{"formula": "interstitial hydrogen in low-density amorphous InGaZnO4 (4.75 g/cm³)", "case": "hydroxyl form, q = -1, O bound to Zn/In at 1.90/2.12 Å, next-closest O to H 1.73 Å away", "xc": "r²SCAN", "remark": "a learned potential made the glass; this method's wavenumbers just missed their lab check", "harmonic ν(O-H) [1/cm]": 3160, "oxygen–hydrogen bond length [Å]": 0.992, "Bader atomic charge of H [e]": 0.63}
{"formula": "hydroxylated monoclinic HfO2(001), with 7.6 bridging OH per nm²", "case": "surface O atom (bonded to H and 2 Hf, and to Hf of the adsorbate; 0.3 Å above the adsorbate-free surface's top heavy atom) beside reacted Hf(NMe2)4 (turned into C8H25HfN4 (with H from the slab, on Hf and O)), coverage 0.95 per nm²", "xc": "HSE06 ΔSCF on r²SCAN+rVV10 geometries", "remark": "its lab check passed, but had no case like this; other products may be lower", "O 1s XPS peak position on a binding-energy scale zeroed at the adsorbate-free surface's vacuum level and calibrated with one measured line [eV]": 536.87, "O 1s core-level shift with respect to the substrate line [eV]": 1.56}
{"formula": "gas-phase reaction BiH2(NH2) → BiH + NH3", "xc": "ωB97M-V//PBE0-D3(BJ)", "remark": "not checked against measurements; spin-orbit coupling is treated only roughly", "reaction enthalpy at 298 K [kJ/mol]": -30.1, "Gibbs free energy change of the reaction at 298 K and 1 bar [kJ/mol]": -64, "Gibbs free energy change of the reaction at 500 K and 1 bar [kJ/mol]": -86, "Gibbs free energy change of the reaction at 700 K and 1 bar [kJ/mol]": -107}
{"formula": "dissociation of adsorbed Pt(CH2CHCH2) into adsorbed Pt and CH2CHCH2 on the Si-terminated (011) surface of PtSi (lattice parameters b < a < c)", "xc": "harmonic transition-state theory on r²SCAN+rVV10//rev-vdW-DF2", "remark": "the same calculation in rev-vdW-DF2 missed its lab check on barriers", "base-10 logarithm of the forward reaction rate constant in s⁻¹ at 200 °C": 7.2, "base-10 logarithm of the forward reaction rate constant in s⁻¹ at 300 °C": 8.1, "base-10 logarithm of the forward reaction rate constant in s⁻¹ at 400 °C": 8.7, "300 °C reverse rate constant per site at unit coverages, log10(k/s⁻¹)": 11.5}
{"formula": "reaction Mo((CH3)3CN)(N(CH3)2)2* → Mo(N(CH3)2)2* + (CH3)3CN* on Mo(111)", "xc": "harmonic transition-state theory on optB88-vdW//rev-vdW-DF2", "remark": "the same calculation in rev-vdW-DF2 missed its lab check on barriers; a lower minimum than the products' lies just after the saddle", "300 °C reverse rate constant per site at unit coverages, log10(k/s⁻¹)": 7.7}
{"formula": "gas-phase reaction Hf(N(CH3)2)4 + SiH3NHSiH3 → Hf(N(SiH3)2)(N(CH3)2)3 + HN(CH3)2", "case": "second reactant: a molecular model of an imide bridge; surface modeled: silicon nitride", "xc": "transition-state theory with Eckart tunneling on PBE0-D3(BJ)//ωB97X-D3(BJ)", "remark": "not checked against measurements; overstated, as the saddle lies below the reactants", "decadic logarithm of the reaction rate constant in cm³ per molecule per second at 100 °C in the high-pressure limit": -15.1, "decadic logarithm of the reaction rate constant in cm³ per molecule per second at 200 °C in the high-pressure limit": -15.3, "decadic logarithm of the reaction rate constant in cm³ per molecule per second at 300 °C in the high-pressure limit": -15.4, "decadic logarithm of the reaction rate constant in cm³ per molecule per second at 400 °C in the high-pressure limit": -15.5}
{"formula": "the reaction Al(N(CH3)2)F2* → AlF2* + N(CH3)2* on Al-terminated Al3Ti(110)", "xc": "RPBE//rev-vdW-DF2", "remark": "this method puts whole depositions too far uphill", "surface reaction energy ΔE, each adsorbate in its own cell [eV]": 0.35}
{"formula": "amorphous SiO2 surface at a coverage of 4.1 OH per nm²", "case": "N atom (in C4H12N, which has no bond to the surface; bonded to 2 H and 2 C; donating 2 H bonds to O) of reacted HNEt2 (turned into C4H12N (with H from the slab, with no bond to the surface)), surface coverage 0.69 nm⁻²", "xc": "r²SCAN ΔSCF on r²SCAN+rVV10 geometries", "remark": "its lab check passed, but had no case like this; one small patch, and a learned potential made the glass; the surface is metastable, as it has a lower form; other products may be lower", "N 1s XPS peak position on a binding-energy scale zeroed at the adsorbate-free surface's vacuum level and calibrated with one measured line [eV]": 407.14}
{"formula": "solution-phase equilibrium C2H2N3⁻ + [Zn(H2O)6]²⁺ ⇌ [Zn(C2H2N3)(H2O)5]⁺ + H2O (solvent: water)", "case": "ligand, in any protonation state: 1,2,4-triazole", "xc": "ωB97M-V/SMD//B3LYP-D4 with no outer waters", "remark": "this method missed its lab check; the method's mean absolute error on like measurements is 8.1 log units", "log stability constant (log₁₀ K) at 25 °C": 8.5, "standard reaction Gibbs energy at 25 °C [kJ/mol]": -48.4}
{"formula": "Mo((CH3)3CN) adsorbed on Si-terminated tetragonal MoSi2(112)", "xc": "rev-vdW-DF2", "nearest surface Si distance from adsorbate Mo [Å]": 2.51, "minimum Mo(ads)-Mo(surf) bond distance [Å]": 3.15, "nearest surface Si distance from adsorbate N [Å]": 1.76, "longest carbon-carbon bond length in the adsorbate [Å]": 1.54, "molybdenum–nitrogen bond length in the adsorbate [Å]": 1.99, "carbon–nitrogen bond length in the adsorbate [Å]": 1.47}
{"formula": "the aqueous cleavage of the Si-O bond of Si(CH3)(OH)2-OSiH3 (a cluster model of a low-k organosilicate) by two HF", "case": "3 further explicit waters, etchant at 1 mol/L, its parts already together, associative path", "xc": "LC-ωPBE-D3(BJ)/SMD//B3LYP-D4", "remark": "this method missed its lab check", "complexation free energy at 25 °C (reactant complex minus separated reactants) [kJ/mol]": 27.0, "G(TS1) − G(separated reactants) for Si–F formation at 25 °C [kJ/mol]": 70.8, "ΔG of the first intermediate (adduct) vs. separated reactants at 25 °C [kJ/mol]": 58.3, "ΔG(TS2, 3 H transfers) vs. separated reactants at 25 °C [kJ/mol]": 60.8, "Gibbs free energy change from the separated reactants to the second intermediate, an adduct, at 25 °C [kJ/mol]": 50.8, "Gibbs free energy of the product complex relative to the separated reactants at 25 °C [kJ/mol]": 18.6}
{"formula": "gaseous Al(NH2)3", "xc": "PBE0-D3(BJ)", "remark": "a structure keeps a stray imaginary mode", "electric dipole moment [D]": 0.01, "highest occupied molecular orbital (HOMO) energy [eV]": -6.83, "calculated H-L gap [eV]": 6.29, "zero-point vibrational correction [kJ/mol]": 199.8, "S°_298 [J/(mol K)]": 329, "calculated harmonic wavenumber of the strongest IR absorption band [1/cm]": 884}